First-principles data

Task: estimate the HISS result for the (001) surface of scheelite-type BaMoO4 [I41/a] (9.5 Å film).
Answer: ionization potential (IP) 8.71 eV